At the r2SCAN level, a neutral Ti-on-Ta antisite in TiTaC (P3m1) (27-atom cell) shows an avg. 1NN radial relaxation around the defect (+ outward, − inward) of 0.000 Å and a maximum change in position of a host atom of 0.023 Å.
According to r2SCAN, a neutral Zn-on-Mg antisite (Zn_Mg) (12-fold site) in tetragonal Mg-Sc-Zn compound Mg2ScZn (P4mm) (32-atom cell) has an avg. 1NN radial relaxation around the defect (+ outward, − inward) of -0.052 Å and a maximum change in position of a host atom of 0.069 Å.
At the r2SCAN level, the neutral Se vacancy (V_Se) (4-fold site) in orthorhombic tin zinc selenide SnZnSe2 (Pmmn) (32-atom cell) shows an avg. 1NN radial relaxation around the defect (+ outward, − inward) of -0.226 Å and a maximum change in position of a host atom of 0.251 Å.
At the r2SCAN level, a neutral Ge-on-Fe antisite (Ge_Fe) (site 2 of 2) in hexagonal manganese iron germanide MnFe6Ge (P-6m2) (24-atom cell) shows an avg. 1NN radial relaxation around the defect (+ outward, − inward) of 0.021 Å and a maximum change in position of a host atom of 0.155 Å.
According to r2SCAN, the neutral Ge vacancy (V_Ge) in rhombohedral Y8PtGe3Te4 (R-3m) (32-atom cell) has an avg. 1NN radial relaxation around the defect (+ outward, − inward) of 0.059 Å and a maximum change in position of a host atom of 0.079 Å.
According to r2SCAN, the neutral vanadium vacancy (Vac_V) in rhombohedral vanadium boride VB3 (R-3m) (32-atom cell) has an avg. 1NN radial relaxation around the defect (+ outward, − inward) of -0.004 Å and a maximum change in position of a host atom of 0.055 Å.
According to r2SCAN, the neutral Te vacancy (V_Te) (site 1 of 2) in rhombohedral La8Ge3AsTe4 (R-3m) (32-atom cell) has an avg. 1NN radial relaxation around the defect (+ outward, − inward) of -0.003 Å and a maximum change in position of a host atom of 0.056 Å.
According to r2SCAN, a neutral Zr-on-Mg antisite (Zr_Mg) in orthorhombic magnesium zirconium nitride MgZr3N (Pmmm) (30-atom cell) has an avg. 1NN radial relaxation around the defect (+ outward, − inward) of 0.009 Å and a maximum change in position of a host atom of 0.117 Å.